{"formula": "Al2GaIn3Se6", "case": "2D sheet", "xc": "revTPSS", "remark": "doubtful: it includes the strain energy of another functional's geometry", "alloy formation energy referenced to the corresponding InGaSe2 and InAlSe2 sheets [meV/atom]": -8.457}